| crystal | space group | system | experiment | functional | result |
|---|---|---|---|---|---|
| YHfGe | P4/nmm | on the lattice of YTiGe | - | PBEsol | elastic constant C33 253.8 GPa; elastic constant C44 49.69 GPa; Poisson's ratio (Hill average) 0.316; longitudinal speed of sound in a polycrystal 4.620 km/s; transverse speed of sound in a polycrystal 2.398 km/s; elastic Debye temperature 292.7 K |
| W₂RuPd₂Si₄ | #156 | fixed W₂RuNi₂Si₄ cell | - | PBEsol | elastic constant C33 379.7 GPa; elastic constant C44 56.75 GPa; Poisson's ratio (Hill average) 0.413; longitudinal speed of sound in a polycrystal 6.023 km/s; transverse speed of sound in a polycrystal 2.318 km/s; elastic Debye temperature 320.3 K |
| Nb3WAl2C2 | P3m1 | - | - | r²SCAN | elastic constant C33 317.3 GPa; elastic constant C44 154.6 GPa; Poisson's ratio (Hill average) 0.236; longitudinal speed of sound in a polycrystal 6.752 km/s; transverse speed of sound in a polycrystal 3.970 km/s; elastic Debye temperature 541.1 K |
| Pd₃Tl₂SeS | #160 | - | - | r²SCAN | elastic constant C33 78.25 GPa; elastic constant C44 18.62 GPa; Poisson's ratio (Hill average) 0.373; longitudinal speed of sound in a polycrystal 2.865 km/s; transverse speed of sound in a polycrystal 1.290 km/s; elastic Debye temperature 157.7 K |
| SrMg₂As₂O₈ | #147 | - | - | PBEsol | elastic constant C33 102.6 GPa; elastic constant C44 18.75 GPa; Poisson's ratio (Hill average) 0.360; longitudinal speed of sound in a polycrystal 5.565 km/s; transverse speed of sound in a polycrystal 2.603 km/s; elastic Debye temperature 348.3 K |
| SnSi5C6 | P-4m2 | - | - | PBEsol | elastic constant C33 346.7 GPa; elastic constant C44 199.4 GPa; Poisson's ratio (Hill average) 0.190; Vickers hardness (empirical estimate) 24.08 GPa; longitudinal speed of sound in a polycrystal 10.08 km/s; transverse speed of sound in a polycrystal 6.233 km/s |
| Lu4Pd5In | P4/mmm | - | - | r²SCAN | elastic constant C33 175.0 GPa; elastic constant C44 40.16 GPa; Poisson's ratio (Hill average) 0.329; longitudinal speed of sound in a polycrystal 3.839 km/s; transverse speed of sound in a polycrystal 1.939 km/s; elastic Debye temperature 240.5 K |
| MoPt₃Si₅ | #156 | - | - | r²SCAN | elastic constant C33 259.6 GPa; elastic constant C44 34.23 GPa; Poisson's ratio (Hill average) 0.405; longitudinal speed of sound in a polycrystal 4.844 km/s; transverse speed of sound in a polycrystal 1.935 km/s; elastic Debye temperature 257.6 K |
| Sn | #96 | - | Sn (I41/amd): Poisson's ratio 0.34 (polycrystal, rolled), longitudinal speed of sound 3320 m/s, or 3.32 km/s (298 K, rolled), transverse speed of sound 1670 m/s (298 K, rolled); Sn (body-centred tetragonal, I41/amd): Vickers hardness 5.2 kgf/mm² | r²SCAN | elastic constant C33 51.80 GPa; elastic constant C44 27.56 GPa; Poisson's ratio (Hill average) 0.208; Vickers hardness (empirical estimate) 4.055 GPa; longitudinal speed of sound in a polycrystal 3.395 km/s; transverse speed of sound in a polycrystal 2.061 km/s |
| Pd₂Pb₃ | #194 | - | - | HSE06 | elastic constant C33 111.2 GPa; elastic constant C44 28.63 GPa; Poisson's ratio (Hill average) 0.369; longitudinal speed of sound in a polycrystal 3.006 km/s; transverse speed of sound in a polycrystal 1.368 km/s; elastic Debye temperature 159.3 K |
| Mg₃GaN₃ | #194 | - | - | PBEsol | elastic constant C33 230.9 GPa; elastic constant C44 15.46 GPa; Poisson's ratio (Hill average) 0.362; longitudinal speed of sound in a polycrystal 6.557 km/s; transverse speed of sound in a polycrystal 3.046 km/s; elastic Debye temperature 425.7 K |
| ScAsO₃ | #160 | - | - | HSE06 | elastic constant C33 99.15 GPa; elastic constant C44 23.29 GPa; Poisson's ratio (Hill average) 0.341; longitudinal speed of sound in a polycrystal 5.980 km/s; transverse speed of sound in a polycrystal 2.939 km/s; elastic Debye temperature 402.4 K |
| Ba₂Pt₂Pd₂Sb₃ | #119 | - | - | PBEsol | elastic constant C33 140.7 GPa; elastic constant C44 30.90 GPa; Poisson's ratio (Hill average) 0.344; longitudinal speed of sound in a polycrystal 3.684 km/s; transverse speed of sound in a polycrystal 1.795 km/s; elastic Debye temperature 205.8 K |
| TiMo₂AlC₂ | #194 | - | - | PBEsol | elastic constant C33 391.4 GPa; elastic constant C44 163.4 GPa; Poisson's ratio (Hill average) 0.248; longitudinal speed of sound in a polycrystal 7.905 km/s; transverse speed of sound in a polycrystal 4.574 km/s; elastic Debye temperature 662.5 K |
| PtAgIr₆ | #123 | - | - | HSE06 | elastic constant C33 477.5 GPa; elastic constant C44 156.1 GPa; Poisson's ratio (Hill average) 0.314; longitudinal speed of sound in a polycrystal 4.931 km/s; transverse speed of sound in a polycrystal 2.569 km/s; elastic Debye temperature 351.3 K |
| SrNiBr₆ | #148 | - | - | HSE06 | elastic constant C33 39.87 GPa; elastic constant C44 10.82 GPa |